| Formula | Symmetry | Case | Functional | Remark | Result |
|---|---|---|---|---|---|
| magnesium thallium zinc fluoride (MgTl2ZnF6) | Fm-3m, No. 225 | - | HSE06 hybrid DFT | - | calculated widest gap near the Fermi level 5.123 eV; calculated gap between filled and empty levels 5.123 eV |
| strontium zinc gallium germanide (Sr2Zn4Ga3Ge) | C222, No. 21 | neutral Ga vacancy defect (4-fold site), 30-atom host supercell | r2SCAN+SOC | - | density of states within about 0.4 eV of the Fermi level 0.331 states/eV per atom |
| LiH3O2 | C2/m, No. 12 | neutral H vacancy defect (site 2 of 2), 48-atom host supercell | RS-DDH | - | calculated gap between filled and empty levels 5.703 eV; net spin moment of the cell 1 μB; largest spin moment on one atom 0.361 μB |
| La5Ga4Al intermetallic | P4/mmm, No. 123 | - | MACE-MPA-0 (machine-learned potential) | - | shear modulus (Hill average) 23.34 GPa; Young's modulus (Hill average) 60.76 GPa; elastic constant C11 66.61 GPa; elastic constant C12 42.73 GPa; elastic constant C13 43.61 GPa; elastic constant C33 66.52 GPa |
| InBi | P-6m2 | (11-20) surface, 12.0 Å film | r2SCAN meta-GGA | - | density of states within about 0.2 eV of the Fermi level 0.594 states/eV per atom |
| Pt2Cu13 | P-1 | - | EAM (force field) | without LO-TO splitting | highest zone-center phonon 271 cm-1 |
| Ti2Ru3Ga | P4/mmm | neutral Ga vacancy, 24-atom cell | r2SCAN meta-GGA | - | density of states within about 0.4 eV of the Fermi level 0.585 states/eV per atom |
| Y3Cu4Zn2 intermetallic | C2/m, No. 12 | (110) surface, thickness t = 3.9 Å | DFT (PBEsol) | - | work function 3.06 eV |